Crystal, Symmetry, Method, Free-carrier plasma energy without interband screening [eV], Smallest eigenvalue of the unscreened plasma frequency tensor [eV], Solar energy absorption of an opaque layer [%], T_vis of a 10 nm film [%], Average interband contribution to Im(ε) in the 800–2500 nm range
Y₂CoB₁₀, Pbam, r²SCAN, 3.24, 2.66, 59, 35, 12